{"formula": "monoclinic Sn₂SiGeN₄", "sg": "No. 8", "xc": "r2SCAN", "enthalpy of formation [eV atom⁻¹]": -0.25}
{"formula": "Ta3SiGe4", "sg": "P-43m", "xc": "SCAN", "remark": "doubtful: it includes the strain energy of another functional's geometry", "enthalpy of formation [eV atom⁻¹]": 0.92}
{"formula": "tetragonal ordered Ir₃Sn₀.₇₅Ge₀.₂₅", "sg": "No. 111", "xc": "r2SCAN-L", "remark": "doubtful: it includes the strain energy of another functional's geometry", "enthalpy of formation [eV atom⁻¹]": 0.04}
{"formula": "vacancy-ordered double perovskite Cs₂TeBr₆", "xc": "r2SCAN", "enthalpy of formation [eV atom⁻¹]": -1.37}
{"formula": "tetragonal TiCo₂Pt intermetallic", "sg": "No. 123", "xc": "PBEsol", "enthalpy of formation [eV atom⁻¹]": -0.54}
{"formula": "tetragonal Y₄Ru₃Ni intermetallic", "sg": "No. 139", "xc": "r2SCAN", "enthalpy of formation [eV atom⁻¹]": -0.35}
{"formula": "tetragonal tantalum telluride Ta₃Te₂", "sg": "No. 139", "xc": "rVV10", "enthalpy of formation [eV atom⁻¹]": -0.16}
{"formula": "monoclinic K₄AuBr₂Cl", "sg": "No. 10", "xc": "rVV10", "remark": "doubtful: it includes the strain energy of another functional's geometry", "enthalpy of formation [eV atom⁻¹]": -1.61}
{"formula": "tetragonal MgCo₃Al₂ intermetallic", "sg": "No. 123", "xc": "PET-OMat-S (machine-learned potential)", "enthalpy of formation [eV atom⁻¹]": -0.36}
{"formula": "Pt4Au3", "sg": "R-3m", "xc": "r2SCAN", "enthalpy of formation [eV atom⁻¹]": 0.03}
{"formula": "orthorhombic MgScZn₃ intermetallic", "sg": "No. 63", "xc": "r2SCAN+rVV10", "enthalpy of formation [eV atom⁻¹]": -0.28}
{"formula": "monoclinic MoVSeTe₃", "sg": "No. 12", "case": "nanosheet, 1-layer slab", "xc": "r2SCAN+rVV10", "remark": "doubtful: it includes the strain energy of another functional's geometry", "enthalpy of formation [eV atom⁻¹]": -0.33}
{"formula": "orthorhombic scandium niobium bismuth arsenide Sc₄Nb₄Bi₃As", "sg": "No. 38", "xc": "r2SCAN", "enthalpy of formation [eV atom⁻¹]": -0.53}
{"formula": "orthorhombic barium calcium germanide BaCaGe", "sg": "No. 62", "xc": "PBEsol", "enthalpy of formation [eV atom⁻¹]": -0.62}
{"formula": "rhombohedral hafnium zirconium niobium nitride HfZr₂NbN₄", "sg": "No. 166", "xc": "optB88-vdW", "remark": "doubtful: it includes the strain energy of another functional's geometry", "enthalpy of formation [eV atom⁻¹]": -1.84}
{"formula": "Zr3Ir2PdAl3", "sg": "P-62m", "xc": "vdW-DF", "remark": "doubtful: it includes the strain energy of another functional's geometry", "enthalpy of formation [eV atom⁻¹]": -0.90}
{"formula": "trigonal thallium mercury indium bromide TlHgInBr₆", "sg": "No. 149", "xc": "r2SCAN", "enthalpy of formation [eV atom⁻¹]": -0.96}
{"formula": "orthorhombic Ba₃Mg₂Cd₂Au₄ intermetallic", "sg": "No. 44", "xc": "PBEsol", "enthalpy of formation [eV atom⁻¹]": -0.56}
{"formula": "rhombohedral B₂CV₆", "sg": "No. 148", "xc": "LDA", "remark": "doubtful: it includes the strain energy of another functional's geometry", "enthalpy of formation [eV atom⁻¹]": -0.25}
{"formula": "rhombohedral K₃Na₃As₂PH₃", "sg": "No. 146", "xc": "PET-MAD-S 1.6 (machine-learned potential)", "enthalpy of formation [eV atom⁻¹]": -0.42}
{"formula": "monoclinic SbNbSe₄", "sg": "No. 12", "case": "nanosheet, 1-layer slab", "xc": "PET-OMat-S (machine-learned potential)", "remark": "doubtful: it includes the strain energy of another functional's geometry", "enthalpy of formation [eV atom⁻¹]": -0.48}
{"formula": "thortveitite (Sc2Si2O7)", "sg": "C2/m", "xc": "HSE06", "enthalpy of formation [eV atom⁻¹]": -3.38}
{"formula": "Ni6Cu3Sn2Sb", "sg": "P-3m1", "xc": "PBEsol", "enthalpy of formation [eV atom⁻¹]": -0.15}
{"formula": "monoclinic hafnium zirconium molybdenum oxide HfZrMo₄O₁₆", "sg": "No. 6", "xc": "TM", "remark": "doubtful: it includes the strain energy of another functional's geometry", "enthalpy of formation [eV atom⁻¹]": -2.34}